{"formula": "MgB4", "sg": "Pnma", "xc": "phonons at Γ and the response to a field (r2SCAN)", "static dielectric constant ε_s (AMSET input)": 22.0, "effective POP energy [meV]": 38}